DFT results

| Crystal | Space group | Case | Functional | Remark | Result |
|---|---|---|---|---|---|
| lone C ad-atom on Ag(111) | - | - | RPBE | not checked against measurements | adsorption energy from the free atom (negative if bound) -2.917 eV |
| ring-closed CH(SiH2)CHCHCHCH adsorbed on the silicon-terminated (10-12) face of TaSi2 | - | - | optB88-vdW//rev-vdW-DF2 | the same calculation in rev-vdW-DF2 missed its lab check | formation energy (against SiH4(g), CH4(g) and H2(g)) 4.10 eV |
| clean W(110) compared with amorphous SiO2 with an OH density of 4.1 nm⁻² | - | initial uptake of HfCl4 after the inhibitor acetic acid (100 Pa; a layer with a one-molecule gap in each cell wherever it stays), precursor pressure of 10 Pa | transition-state theory on rev-vdW-DF2//r2SCAN+rVV10 (no better than guessing on published processes) | this method missed its lab check on sticking probabilities; first steps on ideal surfaces, not a film's selectivity; one patch of a glass that a learned potential made; the limits are for a further step that takes 1 s or no time; the slab has a lower form; this approach missed its lab check on selectivity; uptake on SiO2 may be too low; uptake on W(110) may be too low | lower limit of log10 of the uptake rate on W(110) over that on SiO2 (150 °C) -26.9; upper limit of log10 of the uptake rate on W(110) over that on SiO2 (150 °C) -17.3 |
| a free-standing (111) film of 3 cation layers cut from polar orthorhombic (Pca21) Hf0.5Zr0.5O2 | - | polar axis c, Hf and Zr in alternate planes, in-plane lattice relaxed, with areas as cut, bare | r2SCAN on r2SCAN+rVV10 geometries | not checked against measurements | energy of the crystal that it was cut from relative to the bulk monoclinic (P21/c) phase 54.6 meV per cation; vacuum level at the polarization's positive face minus that at its negative face -1.20 eV |
| the aqueous cleavage of the Si-N bond of Si(NH2)(OH)2-N(SiH3)2 (a cluster model of silicon nitride) by HF2⁻ | - | 3 further explicit waters, etchant at 1 mol/L, associative path | r2SCAN-D4/SMD//B3LYP-D4 | this method missed its lab check; the change with temperature is unreliable; probably overstates the barrier, as another protonated group would leave first; ωB97M-V's Si-N barriers are far below those from measured etch rates | log10 of the Eyring rate per bond in s⁻¹ (80 °C, 1 mol/L of etchant) 4.8 |
| amorphous InGaZnO4 of low density (4.75 g/cm³) | - | O atom (bonded to 1 Ga and 2 Zn; 3.82 Å from the defect) at interstitial H (charge -1; as a hydroxyl; nearest metals Ga at 2.3 Å, Zn at 2.4 Å, In at 2.6 Å, Zn at 2.9 Å and In at 3.0 Å) | DFT-r2SCAN | such values missed their lab check; a learned potential made the glass; metals trap two of the electrons, and in HSE06 such forms are almost never as stable as charge +1 | quadrupole coupling C_Q of ¹⁷O 4.68 MHz; field-gradient asymmetry η 0.38 |
| Bi2Pd2Sr | P4/nmm | crystal structure from r2SCAN | r2SCAN + spin-orbit coupling + Boltzmann transport with a constant relaxation time | the same calculation in r2SCAN missed its lab check on Hall coefficients for a constant mean free path; without dispersion, so weakly bound layers or chains may lie too far apart; a component's sign depends on the scattering that is assumed; so anisotropic that a polycrystal's value can lie far from the mean | ordinary weak-field Hall coefficient at 295 K (negative if electron-like) (field along a) 7.19 ×10⁻¹⁰ m³/C; ordinary weak-field Hall coefficient at 295 K (negative if electron-like) (field along c) -1.84 ×10⁻¹⁰ m³/C; ordinary weak-field Hall coefficient at 295 K (negative if electron-like) (averaged over directions) 4.18 ×10⁻¹⁰ m³/C |
| loss of one H atom from adsorbed SiH2I2 to the Mo(111) surface, leaving SiHI2* and H* | - | - | harmonic transition-state theory on r2SCAN+rVV10//rev-vdW-DF2 | the same calculation in rev-vdW-DF2 missed its lab check on barriers; the path may rise further; it probably has a faster way to split; only an estimate, as no saddle converged | log10 of the forward rate constant in s⁻¹ (200 °C) 6.5; log10 of the forward rate constant in s⁻¹ (300 °C) 7.6; log10 of the forward rate constant in s⁻¹ (400 °C) 8.3; log10 of the backward rate constant in s⁻¹ (300 °C, per site at unit coverages) -14.5; log10 of the reaction probability per collision from the gas (300 °C) 0.0 |
| neutral Mo atom interacting with a neutral Sb atom in vacuum | - | screened-to-unscreened ratio of the internuclear potential, for the lowest state found | scalar-relativistic r2SCAN | not checked against measurements | screening function (0.8 Å apart) 0.0158; screening function (0.9 Å apart) 0.0111; screening function (1 Å apart) 0.00802; screening function (1.1 Å apart) 0.00587; screening function (1.2 Å apart) 0.00430; screening function (1.3 Å apart) 0.00314 |
| gaseous MgI(NH2)⁺ | - | doublet, cation of: amidoiodomagnesium | ωB97X-D3(BJ) | - | Hirshfeld charge on the Mg atom 0.79 e; Hirshfeld charge on the I atom -0.14 e; Hirshfeld charge on the amido ligand 0.35 e; Hirshfeld spin population on the Mg atom 0.04; Hirshfeld spin population on the I atom 0.00; Hirshfeld spin population on the amido ligand 0.96 |
| amorphous sp² network of BN | - | reaction B-N + NH3 → B-NH2 + H-N of one molecule with one B-N bond, at the transition state for one representative 1.47 Å B–N bond, attacked B coordinated by 3 N, leaving N by 3 B at 110° and 122° to that bond | r2SCAN+rVV10 | the glass is a bond-switching model; the attacked bond doesn't fully break | imaginary wavenumber with the rest of the glass held still 1452 cm-1; distance from the attacked B to the leaving N 1.65 Å; distance from the attacked B to the molecule's N 1.64 Å; distance from the molecule's N to the transferred H 1.38 Å; distance from the leaving N to the transferred H 1.26 Å |
| gaseous Rh(OAc)3 | - | name: tris(acetato)rhodium | binary-encounter-Bethe (BEB) theory on Hartree-Fock orbitals with an ωB97M-V threshold | not checked against measurements; its ionization threshold is unsure; Hartree-Fock's electronic state may differ from DFT's | total electron-impact ionization cross section at 70 eV 23.5 Å²; total electron-impact ionization cross section at 100 eV 24.2 Å²; total electron-impact ionization cross section at 200 eV 20.8 Å²; total electron-impact ionization cross section at 500 eV 13.0 Å²; total electron-impact ionization cross section at 1000 eV 8.06 Å² |